[r2SCAN] hexagonal CW (No. 187), Fe_{i} diffusion (remark: not checked against measurements): activation energy for migration within the (001) plane = 2.95 eV, upper bound on the 3D migration barrier = 4.47 eV, dissolution energy of Fe at the rate-limiting saddle point (reference: bulk iron) = 9.41 eV